Calculated properties

Calculations on the gas-phase dissociative ionization e⁻ + MoCl5(SMe2) → MoCl5⁺ + Me2S + 2 e⁻ with r2SCAN-D4//ωB97X-D3(BJ) (remark: not checked against measurements) yield a thermochemical threshold energy at 0 K of 9.74 eV. With B2GP-PLYP-D3(BJ)//ωB97X-D3(BJ), we obtain for the gas-phase dissociative electron attachment e⁻ + SiMe3(NMe2) → SiMe3 + NMe2⁻ (remark: not checked against measurements) a thermochemical threshold energy at 0 K of 3.58 eV. With PBEsol on r2SCAN geometries, we obtain for vacancy-mediated migration of Si in TiN (titanium(III) nitride) (Fm-3m, No. 225) (occupying the Ti lattice site, associated with a missing Ti atom) (remark: not checked against measurements; activation energies built on it missed their lab check) a migration barrier (in all three dimensions) of 3.82 eV and a top of the highest hop in which the guest moves (above the lowest guest-vacancy pair) of 1.82 eV. Calculations on (Zn, Zr)-codoped w-GaN with Zn on 25% and Zr on 25% of cation sites (cell and ions relaxed to zero stress, one Ga<sub>24</sub>Zn<sub>12</sub>Zr<sub>12</sub>N<sub>48</sub> SQS cell, single ferroelectric domain) with GGA-PBEsol (remark: not checked against measurements) yield a piezoelectric constant e33 of 2.89 C/m², a piezoelectric constant e31 of -0.64 C/m², a piezoelectric constant e15 of -0.27 C/m² and a piezoelectric constant e31,f of a clamped film of -2.44 C/m².